First-principles data

derived from HSE06, and from the study of a defect (r²SCAN, against HSE06's band edges, with one trapped carrier's self-interaction removed) predicts that a Li(Mg) center in Mg2PbO4 (#227) has an impurity acceptor level depth, measured from the closest band edge of 0.97 eV.
derived from HSE06, and from the study of a defect (r²SCAN+rVV10, against HSE06's band edges, with one trapped carrier's self-interaction removed) gives an As(Se) center in SnSe2O6 (#205) an impurity acceptor level depth, measured from the closest band edge of 1.95 eV.